Al4GaP4As (Imm2) / GFN1-xTB (tight binding) / shear modulus (Hill average): 36.18 GPa / Young's modulus (Hill average): 92.35 GPa / Poisson's ratio (Hill average): 0.276 / Vickers hardness (empirical estimate): 5.463 GPa / longitudinal speed of sound in a polycrystal: 6.364 km/s / transverse speed of sound in a polycrystal: 3.538 km/s